Calculated properties

| Compound | Case | Theory | Remark | Result |
|---|---|---|---|---|
| the aqueous equilibrium [SnF(H2O)3]⁺ + F⁻ ⇌ [SnF2(H2O)] + 2 H2O | - | ωB97M-V/SMD//B3LYP-D4 with no outer waters | this method missed its lab check; the method's mean absolute error on like measurements is 8.1 log units | log K for binding at 25 °C 19.6; standard Gibbs free energy of reaction at 25 °C -112.1 kJ/mol |
| the aqueous equilibrium [Cu(H2O)4]⁺ + C2H7NO ⇌ [Cu(C2H7NO)(H2O)2]⁺ + 2 H2O | ligand, in any protonation state: ethanolamine | ωB97M-V/SMD//B3LYP-D4 with no outer waters | this method missed its lab check; the method's mean absolute error on like measurements is 8.1 log units | log K for binding at 25 °C 6.5; standard Gibbs free energy of reaction at 25 °C -37.3 kJ/mol |
| the aqueous equilibrium [Sc(H2O)7]³⁺ + C4H4O6²⁻ ⇌ [Sc(C4H4O6)(H2O)4]⁺ + 3 H2O | ligand, in any protonation state: L-tartrate | r2SCAN-D4/SMD//B3LYP-D4 with 12 explicit outer waters | the same calculation in ωB97M-V/SMD missed its lab check; the method's mean absolute error on like measurements is 1.9 log units | log K for binding at 25 °C 8.5 |
| complex formation equilibrium [La(H₂O)₉]³⁺ + C₂O₄²⁻ ⇄ [La(C₂O₄)(H₂O)₆]⁺ + 3 H₂O in aqueous medium | ligand, in any protonation state: oxalate | r2SCAN-D4/SMD//B3LYP-D4 with 12 explicit outer waters | the same calculation in ωB97M-V/SMD missed its lab check; the method's mean absolute error on like measurements is 1.9 log units | log K for binding at 25 °C 7.2 |
| the aqueous equilibrium [Fe(H2O)6]³⁺ + C2H2O2S²⁻ ⇌ [Fe(C2H2O2S)(H2O)4]⁺ + 2 H2O | ligand, in any protonation state: thioglycolate | ωB97M-V/SMD//B3LYP-D4 with 12 explicit outer waters | this method missed its lab check; the method's mean absolute error on like measurements is 1.8 log units; a ligand is largely a radical, so the oxidation state is only formal | log K for binding at 25 °C 16.9; standard Gibbs free energy of reaction at 25 °C -96.6 kJ/mol |
| aqueous-phase substitution reaction [Au(H₂O)₂]⁺ + NH₃ → [Au(NH₃)(H₂O)]⁺ + H₂O | - | LC-ωPBE-D3(BJ)/SMD//B3LYP-D4 with no outer waters | the same calculation in ωB97M-V/SMD missed its lab check; the method's mean absolute error on like measurements is 8.8 log units | log K for binding at 25 °C 16.0 |
| ZrCl₃(H₂O)₄+ + Cl- = ZrCl₄(H₂O)₂ + 2 H₂O (aqueous) | - | ωB97M-V/C-PCM//B3LYP-D4 with no outer waters | the same calculation in ωB97M-V/SMD missed its lab check | log K for binding at 25 °C 6.8 |
| the aqueous equilibrium [Ru(H2O)6]³⁺ + C5H7NO4²⁻ ⇌ [Ru(C5H8NO4)(OH)(H2O)3]⁺ + 2 H2O | ligand, in any protonation state: L-glutamate | r2SCAN-D4/SMD//B3LYP-D4 with 12 explicit outer waters | the same calculation in ωB97M-V/SMD missed its lab check; the method's mean absolute error on like measurements is 1.9 log units | log K for binding at 25 °C 20.2 |